Computed values

formula, space group, system, theory, remark, result
cubic aluminium arsenide, -, "O(As)-O(As) pair, net charge +2 e", r2SCAN, such values missed their lab check; one k-point can split like atoms by about 0.3 eV, "initial-state As 3d core-level binding-energy shift relative to the perfect crystal, averaged over 2 atoms 3.1 Å from the defect center 0.45 eV; initial-state As 3d core-level binding-energy shift relative to the perfect crystal, averaged over 2 atoms 3.5 Å from the defect center 0.69 eV; initial-state As 3d core-level binding-energy shift relative to the perfect crystal, averaged over 3 atoms 4.3 Å from the defect center 0.52 eV"
CuAu-I ordered In0.5Ga0.5As, P-4m2, "Sc(Ga), 0 charge state, (001) monolayer superlattice of In and Ga planes approximating the largely random alloy", r2SCAN, such values missed their lab check; one k-point can split like atoms by about 0.3 eV, "initial-state As 3d core-level binding-energy shift relative to the perfect crystal, averaged over 4 atoms 2.6 Å from the defect center -0.35 eV"